Computed values

crystal; system; method; remark; Zr(film)–W(electrode) contacts per unit interface area [per nm²]; shortest distance from a film zirconium atom to an electrode tungsten atom [Å]; average Zr(film)–W(electrode) contact distance [Å]; Hf(film)–W(electrode) contacts per unit interface area [per nm²]; shortest distance from a film hafnium atom to an electrode tungsten atom [Å]; average Hf(film)–W(electrode) contact distance [Å]
orthorhombic (Pca2_1) Hf₀.₅Zr₀.₅O₂(001) ferroelectric capacitor with W(110) electrodes at zero bias; 8 cation planes thick, ordered alloy, bcc W strained to fit the film, abrupt single-domain model, polarization counted from cubic fluorite, with 1/2 O added and 1/2 H added for each outermost cation at its top interface, polarized toward the top interface, at the interface that the polarization points toward; r2SCAN+rVV10; not checked against measurements; 13.9; 2.93; 3.40; 12.6; 2.99; 3.35